r2SCAN+rVV10 gives RaCuSF in No. 129 a formation enthalpy of -2.22 eV/atom.

r2SCAN gives Mg2Zn3Si4As9 in No. 5 a formation enthalpy of -0.30 eV/atom.

PBEsol gives Th2IrGe2 in No. 12 a formation enthalpy of -0.85 eV/atom.

r2SCAN gives GeSiON2 in No. 8 a formation enthalpy of -1.24 eV/atom.

r2SCAN+rVV10 gives Cs2GeCl4 in No. 63 (spin-unpolarized) a formation enthalpy of -1.80 eV/atom.

r2SCAN gives MgPdZnGe in No. 216 a formation enthalpy of -0.19 eV/atom.

r2SCAN+rVV10 gives CuHgTaTe4 in No. 82 a formation enthalpy of -0.08 eV/atom.

r2SCAN gives LaLuCo4 in No. 216 a formation enthalpy of 0.00 eV/atom.